DFT results

transition-state theory on rev-vdW-DF2//r2SCAN+rVV10 run on bare Ru(0001) slab, reaction Ru(dmpd)2 → C14H21Ru* + H* (by C-H scission; Ru(dmpd)2 = bis(2,4-dimethylpentadienyl)ruthenium) at a full inhibitor layer of acetic acid (bound by AcOH → C2H3O2* + ½ H2; 7.6 per nm²), surface cell area 1.57 nm², p = 10 Pa (remark: not checked against measurements; from a constrained structure, not a true saddle; the final products' energy is unknown; the inhibitors move aside, over an unknown barrier; with estimated vibrations) finished: common logarithm of the net per-site reaction rate in s⁻¹ at 150 °C, competition from other reactions ignored = -50.8, common logarithm of the net per-site reaction rate in s⁻¹ at 250 °C, competition from other reactions ignored = -41.6, common logarithm of the net per-site reaction rate in s⁻¹ at 350 °C, competition from other reactions ignored = -35.3
transition-state theory on r2SCAN+rVV10 run on a-Si3N4 with 4.3 NH2/nm² and 4.3 NH/nm², reaction [C5H7O2]* + Mo(CO)6 → [C5H7O2]Mo(CO)5* + CO at a full inhibitor layer of acetylacetone (enol) (bound by Hacac + NH2* → C5H7O2* + NH3; 3.4 per nm²), surface cell area 1.16 nm², p = 10 Pa (remark: not checked against measurements; its edge-sharing tetrahedra may be unusually reactive; one patch of a glass that a learned potential made; the slab has a lower form; with estimated vibrations) finished: common logarithm of the net per-site reaction rate in s⁻¹ at 150 °C, competition from other reactions ignored = -7.9, common logarithm of the net per-site reaction rate in s⁻¹ at 250 °C, competition from other reactions ignored = -6.3, common logarithm of the net per-site reaction rate in s⁻¹ at 350 °C, competition from other reactions ignored = -5.1
transition-state theory on optB88-vdW//r2SCAN+rVV10 run on amorphous SiO2 surface with an OH density of 4.1 nm⁻², reaction O-H* + WF6 → O-WF5* + HF at a full inhibitor layer of (dimethylamino)trimethylsilane (bound by SiMe3(NMe2) + H* → SiC3H9* + C2H7N; 2.8 per nm²), surface cell area 1.45 nm², p = 10 Pa (remark: not checked against measurements; one patch of a glass that a learned potential made; the slab has a lower form; with estimated vibrations) finished: common logarithm of the net per-site reaction rate in s⁻¹ at 250 °C, competition from other reactions ignored = -15.4, common logarithm of the net per-site reaction rate in s⁻¹ at 400 °C, competition from other reactions ignored = -12.2, common logarithm of the net per-site reaction rate in s⁻¹ at 550 °C, competition from other reactions ignored = -10.2
transition-state theory on r2SCAN+rVV10 run on bare W(110) slab, reaction ZrCl4 → ZrCl3* + Cl* at a full inhibitor layer of aniline (bound by aniline → C6H6N* + ½ H2; 2.0 per nm²), surface cell area 1.48 nm², p = 10 Pa (remark: not checked against measurements; no saddle was found; other bonds change too; the product can fall back, so it assumes a further step that takes 1 s; the products lie above the transition state; the reference layer relaxed to a lower form; with estimated vibrations) finished: common logarithm of the net per-site reaction rate in s⁻¹ at 150 °C, competition from other reactions ignored = -1.1, common logarithm of the net per-site reaction rate in s⁻¹ at 250 °C, competition from other reactions ignored = -0.9, common logarithm of the net per-site reaction rate in s⁻¹ at 350 °C, competition from other reactions ignored = -0.7
transition-state theory on HSE06-D3(BJ)//r2SCAN+rVV10 run on amorphous Al2O3 surface with an OH density of 7.2 nm⁻², reaction C4H12NSi* + H2O → C4H13NOSi + H* at a full inhibitor layer of bis(dimethylamino)dimethylsilane (bound by SiMe2(NMe2)2 + H* → SiC4H12N* + C2H7N; 1.8 per nm²), surface cell area 1.11 nm², p = 10 Pa (remark: r2SCAN+rVV10 missed its lab check on layers' densities and losses; a higher saddle may lie on the way; one patch of a glass that a learned potential made; the slab has a lower form; with estimated vibrations) finished: common logarithm of the net per-site reaction rate in s⁻¹ at 150 °C, competition from other reactions ignored = -14.7, common logarithm of the net per-site reaction rate in s⁻¹ at 250 °C, competition from other reactions ignored = -11.8, common logarithm of the net per-site reaction rate in s⁻¹ at 350 °C, competition from other reactions ignored = -9.8, common logarithm of the net per-site reaction rate in s⁻¹ at 450 °C, competition from other reactions ignored = -8.4
transition-state theory on rev-vdW-DF2//r2SCAN+rVV10 run on amorphous HfO2 surface with an OH density of 6.7 nm⁻², reaction Hf(NMe2)4 → HfC8H24N4(H)* (in which the surface's O-H bond parts, with what it took from the surface in brackets; Hf(NMe2)4 = tetrakis(dimethylamido)hafnium) at a full inhibitor layer of ethanol (bound by EtOH + OH* → C2H5O* + H2O; 5.9 per nm²), surface cell area 1.19 nm², p = 10 Pa (remark: not checked against measurements; a product has no bond to the surface, and might desorb; one patch of a glass that a learned potential made; the product can fall back, so it assumes a further step that takes 1 s; with estimated vibrations) finished: common logarithm of the net per-site reaction rate in s⁻¹ at 150 °C, competition from other reactions ignored = -36.6, common logarithm of the net per-site reaction rate in s⁻¹ at 250 °C, competition from other reactions ignored = -33.6, common logarithm of the net per-site reaction rate in s⁻¹ at 350 °C, competition from other reactions ignored = -31.5
transition-state theory on r2SCAN+rVV10 run on amorphous WO3 with 4.1 OH/nm² (model of the native oxide on W), reaction MoCl5 → MoCl4* + Cl* at a full inhibitor layer of bis(dimethylamino)dimethylsilane (bound by SiMe2(NMe2)2 + 2 H* → SiC4H13N* + C2H7N; 2.0 per nm²), surface cell area 1.46 nm², p = 10 Pa (remark: not checked against measurements; a product has no bond to the surface, and might desorb; from a constrained structure, not a true saddle; one patch of a glass that a learned potential made; other bonds change too; the product can fall back, so it assumes a further step that takes 1 s; the reference layer relaxed to a lower form; with estimated vibrations) finished: common logarithm of the net per-site reaction rate in s⁻¹ at 250 °C, competition from other reactions ignored = -3.0, common logarithm of the net per-site reaction rate in s⁻¹ at 400 °C, competition from other reactions ignored = -5.3, common logarithm of the net per-site reaction rate in s⁻¹ at 550 °C, competition from other reactions ignored = -6.8
transition-state theory on optB88-vdW//r2SCAN+rVV10 run on bare Cu(111) slab, reaction [C3H7Cl2Si]* + HfCp(NMe2)3 → NMe2* + [C3H7Cl2Si]Hf(C5H5)(NMe2)2* (HfCp(NMe2)3 = (cyclopentadienyl)tris(dimethylamido)hafnium) at a full inhibitor layer of trichloro(propyl)silane (bound by Si(nPr)Cl3 → SiC3H7Cl2* + Cl*; 2.0 per nm²), surface cell area 1.48 nm², p = 10 Pa (remark: not checked against measurements; a product has no bond to the surface, and might desorb; an unconfirmed saddle; other bonds change too; the product can fall back, so it assumes a further step that takes 1 s; with estimated vibrations) finished: common logarithm of the net per-site reaction rate in s⁻¹ at 150 °C, competition from other reactions ignored = -8.0, common logarithm of the net per-site reaction rate in s⁻¹ at 250 °C, competition from other reactions ignored = -8.0, common logarithm of the net per-site reaction rate in s⁻¹ at 350 °C, competition from other reactions ignored = -9.2
transition-state theory on r2SCAN+rVV10 run on bare TiN(100), reaction Ru(dmbd)(CO)3 → Ru(dmbd)(CO)2* + CO* (Ru(dmbd)(CO)3 = tricarbonyl(2,3-dimethylbutadiene)ruthenium) at a full inhibitor layer of aniline (bound by aniline → C6H6N* + ½ H2; 4.5 per nm²), 1.78 nm² cell, gas at 10 Pa (remark: not checked against measurements; from a constrained structure, not a true saddle; its electronic state is in doubt; the final products' energy is unknown; the inhibitors move aside, over an unknown barrier; with estimated vibrations) finished: common logarithm of the net per-site reaction rate in s⁻¹ at 150 °C, competition from other reactions ignored = -43.2, common logarithm of the net per-site reaction rate in s⁻¹ at 250 °C, competition from other reactions ignored = -35.5, common logarithm of the net per-site reaction rate in s⁻¹ at 350 °C, competition from other reactions ignored = -30.2